{"formula": "Si: the Si(001) surface with 2 As and 4 H added, structure 1d2a0a", "xc": "r2SCAN meta-GGA", "total energy change from the initial state [eV]": -0.86}